Simulation summary

With r²SCAN, we obtain for trigonal BeAl₂CSi [P3m1] (at 3 GPa) a N(E) within ~0.2 eV of E_F of 0.081 states/eV per atom.

With PBEsol, we obtain for orthorhombic BaCaTi₂O₆ [Amm2] (on the lattice of BaSrTi2O6) a hole effective mass (harmonic mean over directions) of 1.237 m_0.

Calculations on monoclinic Cu₂InAlO₄ [C2/m] (+1% biaxial strain in the (001) plane, other dimensions held) with PBEsol (remark: doubtful) yield a hole effective mass (harmonic mean over directions) of 3.061 m_0.

With optB86b-vdW, we obtain for FePtNi [P3m1] (+3% biaxial strain in the (0001) plane) a N(E) within ~0.2 eV of E_F of 1.005 states/eV per atom, a ⟨v_F⟩ of 3.447 10⁵ m/s, a DOS spin polarization near E_F of -62.20 %, a highest spin moment of any atom of 2.846 Bohr magnetons, an E(ε) − E(0) of 27.16 meV per atom and a mean biaxial stress (tension positive) of 10.35 GPa.